DFT results

We ran r²SCAN on TaMoN2 (tantalum molybdenum nitride) (space group P63/mmc) and found that its theoretical density is 12.17 g/cc, its E_compound − E_competing phases is 55 meV/atom, its cohesive energy is 6.69 eV per atom and its density of states at the Fermi level is 0.25 per eV per atom.

We ran r²SCAN on SrCdHf2O6 (strontium cadmium hafnium oxide) (space group R-3) and found that its theoretical density is 7.79 g/cc, its E_compound − E_competing phases is 56 meV/atom and its cohesive energy is 6.43 eV per atom.

When AgBr6Cs2Sb double perovskite is calculated with r2SCAN+rVV10, the theoretical density is 4.69 g/cc, the E_compound − E_competing phases is -4 meV/atom and the cohesive energy is 2.88 eV per atom.

When MnRuTe (manganese ruthenium telluride) (space group F-43m) is calculated with r²SCAN, the theoretical density is 8.36 g/cc, the E_compound − E_competing phases is 247 meV/atom, the cohesive energy is 4.09 eV per atom and the density of states at the Fermi level is 0.46 per eV per atom.

When Ba15Sc16Ir4O45 (space group C2/m) is calculated with r²SCAN, the theoretical density is 6.26 g/cc, the E_compound − E_competing phases is 49 meV/atom and the cohesive energy is 6.28 eV per atom.

We ran DFT-LDA on Co2Pt5B2 (cobalt platinum boride) (space group P-3m1) and found that its theoretical density is 16.78 g/cc, its E_compound − E_competing phases is 209 meV/atom and its density of states at the Fermi level is 0.92 per eV per atom.

When K2Zn2PdO4 (potassium zinc palladium oxide) (space group Pbam) is calculated with r²SCAN, the theoretical density is 3.77 g/cc, the E_compound − E_competing phases is 125 meV/atom and the cohesive energy is 3.50 eV per atom.

When Ag15CuN32NbP15 (space group I-4) is calculated with r2SCANh, the theoretical density is 6.28 g/cc and the E_compound − E_competing phases is 115 meV/atom.

We ran r²SCAN on LaNiGa (space group P21/c) and found that its theoretical density is 7.13 g/cc, its E_compound − E_competing phases is -46 meV/atom, its cohesive energy is 4.42 eV per atom and its density of states at the Fermi level is 0.46 per eV per atom.

When Ti6TaSnO (titanium tantalum tin oxide) (space group Pmn21) is calculated with r²SCAN, the theoretical density is 6.96 g/cc, the cohesive energy is 5.42 eV per atom and the density of states at the Fermi level is 0.933 per eV per atom.

We ran GGA-PBEsol on intermetallic Rh5AgSn2 (space group I41/amd) and found that its theoretical density is 11.69 g/cc, its E_compound − E_competing phases is 45 meV/atom and its density of states at the Fermi level is 0.62 per eV per atom.

We ran r²SCAN on Al7Mg4Na15O30Sn4 (space group C2) and found that its theoretical density is 4.21 g/cc and its E_compound − E_competing phases is 37 meV/atom.

When TaRhTe2 (tantalum rhodium telluride) (space group P2/c) is calculated with r²SCAN, the theoretical density is 8.76 g/cc, the cohesive energy is 4.92 eV per atom and the density of states at the Fermi level is 0.254 per eV per atom.

We ran r²SCAN on Nd8O9Se3 (space group C2/m) and found that its theoretical density is 6.74 g/cc and its E_compound − E_competing phases is 36 meV/atom.

We ran r²SCAN on CaLu4NaO8Rb (space group P2/c) and found that its theoretical density is 6.85 g/cc, its E_compound − E_competing phases is 26 meV/atom and its cohesive energy is 6.22 eV per atom.

We ran r2SCAN+U on Sr5V3O13 (space group P63/m) and found that its theoretical density is 4.06 g/cc and its E_compound − E_competing phases is 20 meV/atom.

When RbTaO3 (rubidium tantalum oxide) (space group P63/mmc) is calculated with r²SCAN, the theoretical density is 7.04 g/cc, the E_compound − E_competing phases is 74 meV/atom and the cohesive energy is 6.20 eV per atom.

When intermetallic La4FeIr5 (space group C2/m) is calculated with r²SCAN, the theoretical density is 12.01 g/cc, the E_compound − E_competing phases is 40 meV/atom, the cohesive energy is 6.27 eV per atom and the density of states at the Fermi level is 0.61 per eV per atom.

When NaCa3GdPd11O16 (space group Cm) is calculated with r²SCAN, the theoretical density is 7.39 g/cc, the E_compound − E_competing phases is 23 meV/atom and the cohesive energy is 4.62 eV per atom.

We ran r²SCAN on PdAl5F18 (palladium aluminum fluoride) (space group P-1) and found that its theoretical density is 3.69 g/cc, its E_compound − E_competing phases is 30 meV/atom and its cohesive energy is 5.02 eV per atom.

When NiPt2Zn (space group P4/mmm) is calculated with r²SCAN, the theoretical density is 15.66 g/cc, the E_compound − E_competing phases is 18 meV/atom, the cohesive energy is 4.74 eV per atom and the density of states at the Fermi level is 0.54 per eV per atom.

When Zr6Al4N3 (zirconium aluminum nitride) (space group Cmcm) is calculated with r²SCAN, the theoretical density is 5.69 g/cc, the E_compound − E_competing phases is 77 meV/atom, the cohesive energy is 5.97 eV per atom and the density of states at the Fermi level is 0.33 per eV per atom.

When ordered YTe0.5Se0.5 (space group R-3m) is calculated with r2SCAN+rVV10, the theoretical density is 6.07 g/cc, the E_compound − E_competing phases is 41 meV/atom, the cohesive energy is 5.28 eV per atom and the density of states at the Fermi level is 0.37 per eV per atom.

When AgSnF5 (space group C2/c) is calculated with r²SCAN, the theoretical density is 4.62 g/cc, the E_compound − E_competing phases is 2 meV/atom and the cohesive energy is 3.77 eV per atom.